Simulation summary

[ωB97X-D3(BJ)] vapor-phase conversion of NbBr5 and AlH(CH3)2 into NbHBr4 and Al(CH3)2Br by exchange of ligands: molar reaction entropy ΔrS at T = 298 K and p = 1 bar = 12.4 J/(mol K), change in zero-point energy on reaction = 5.8 kJ/mol
[r2SCAN] HfN (hafnium mononitride) (#225), Mn dissolved, element-rich limits at μi = μi(pure element) or where a vacancy formation energy reaches zero, other compounds neglected (remark: not checked against measurements): equilibrium activation energy for diffusion by the interstitial mechanism, relative to its most stable site (Hf-rich limit) = 6.89 eV, equilibrium activation energy for diffusion by the interstitial mechanism, relative to its most stable site (N-rich limit) = 7.77 eV
[HSE06] Si (silicon), interstitial tungsten, charge +1, spin 1/2, about C3v symmetry, nucleus: W with 10 Si at 2.43 to 2.79 Å, part of the defect and with the most spin (remark: transition-metal guests' couplings missed their lab check; sensitive to the k-mesh; much of the isotropic part may be the PAW potential's error; the PAW potential made test molecules' isotropic parts too large; rough, as it's sensitive to the k-mesh; the orbital term is left out, and may be large; the isotropic part lacks core polarization; in a test radical the isotropic part was over 25% off the all-electron value): smallest-magnitude principal value of A(¹⁸³W) = -21.5 MHz, intermediate-magnitude principal value of A(¹⁸³W) = -50.3 MHz, ¹⁸³W hyperfine coupling Azz (principal component with the largest absolute value) = -50.3 MHz
[binary-encounter-Bethe (BEB) theory on Hartree-Fock orbitals with an ωB97M-V threshold] gaseous InF2, name: indium difluoride (remark: not checked against measurements): total electron ionization cross section at 100 eV = 5.56 Å², total electron ionization cross section at 200 eV = 5.16 Å², total electron ionization cross section at 500 eV = 3.48 Å², total electron ionization cross section at 1000 eV = 2.25 Å²